Q: What does r²SCAN give for a (001)-oriented surface of CaIrCu intermetallic in Imma?
A: The work function is 3.17 eV.

Q: What does r²SCAN give for a (011̄5)-oriented surface of Fe₄Ni intermetallic in R3̄m?
A: The work function is 4.85 eV.

Task: estimate the r²SCAN result for the (105) surface of Nb2W3Mo4 in I4/mmm.
Answer: work function 4.20 eV

Task: estimate the r²SCAN result for a (100)-oriented surface of ErNiSn intermetallic in Pnma (no spin).
Answer: work function 2.73 eV

Task: estimate the r²SCAN result for a (101̄1)-oriented surface of lanthanum platinum boride (LaPt₄B) in P6/mmm.
Answer: work function 4.16 eV

Q: What does r²SCAN give for the (130) surface of Hf2Ga3Al in Cmmm?
A: The work function is 4.17 eV.

Task: estimate the r²SCAN result for a (001)-oriented surface of hafnium rhenium nitride (Hf₂ReN₂) in I4/mmm.
Answer: work function 3.16 eV

Task: estimate the r²SCAN result for the (130) surface of GdFeNi4 in Cmmm.
Answer: work function 3.86 eV

Q: What does r²SCAN give for a (001)-oriented surface of W₂Mo₃ intermetallic in I4/mmm?
A: The work function is 3.78 eV.

Task: estimate the r2SCAN+rVV10 result for the Cu3Au-type Pt₃Sn (221) surface.
Answer: work function 4.93 eV

Task: estimate the r²SCAN result for a (101)-oriented surface of nickel zinc phosphide (Ni₂ZnP) in Pnma (no spin).
Answer: work function 4.75 eV

Q: What does r²SCAN give for a (310)-oriented surface of Cr₄Re intermetallic in I4/m?
A: The work function is 4.92 eV.

Task: estimate the r²SCAN result for the L12 Ag₃In (221) surface.
Answer: work function 4.25 eV

Task: estimate the r²SCAN result for a (112̄0)-oriented surface of Zr₅AlSn₃ intermetallic in P6₃/mcm.
Answer: work function 3.94 eV

Task: estimate the r²SCAN result for a (211)-oriented surface of tantalum tungsten silicide (TaWSi₄) in P4/mmm.
Answer: work function 4.56 eV

Task: estimate the r²SCAN result for a (321)-oriented surface of niobium tungsten silicide (Nb₄WSi₃) in I4/mcm.
Answer: work function 4.28 eV